Calculated properties

formula  system  theory  nitrogen-14 hyperfine interaction tensor eigenvalue closest to zero [MHz]  ¹⁴N principal hyperfine coupling constant (middle by magnitude) [MHz]  A(¹⁴N) principal value (largest in magnitude) [MHz]  core spin-polarisation contribution to the ¹⁴N Fermi contact term [MHz]
GaN  (S<sub>N</sub>–Fe<sub>Ga</sub>) defect complex, charge 0, spin 2, about Cs symmetry, nucleus: N with 4 Ga at 1.96 to 1.97 Å, 2.8 Å from the atom with the most spin  HSE06  2.67  2.70  3.99  -0.23